Calculated properties

We ran DFT-PBE on thortveitite-type manganese(II) pyrovanadate (remark: not the ground state) and found that its Debye temperature from elastic constants is 429.7 K.
We ran PW91 on the (001) surface of K3SbS4 [I-43m] (11.5 Å film) (remark: doubtful: it includes the strain energy of another functional's geometry) and found that its surface energy is 0.27 J m-2.